Simulation summary

According to r²SCAN+rVV10, α-cristobalite SiO2(101) with 4.9 F per nm² and adsorbed CO2 (intact molecule, surface coverage 0.61 nm^-2) has a min. nonbonded d(C···O), C in adsorbate, O in surface of 3.01 Å and a maximum change in C–O bond length upon adsorption of 0.003 Å.